Computed values

| Crystal | Space group | Case | Functional | Remark | Highest spin moment of any atom [μ_B] |
|---|---|---|---|---|---|
| HfTa3Mn8 | #156 | Co_{Mn} (site 4 of 4), 4.17% Co-doped | r2SCAN+rVV10 | doubtful | 2.749 |
| Cs2RbFeF6 | #225 | - | vdW-DF2 | - | 4.135 |